DFT results

Ir (Fm$\bar{3}$m, no. 225), cleavage through a sheet of Pd on Ir sites in the (111) plane, 3.91 Pd per nm² or 1 per 4 primitive cells of the plane, neutral cell, cut between atomic planes 2.22 Å apart | r2SCAN meta-GGA | rigid separation energy (rigidly separated, far apart) 4.821 J/m²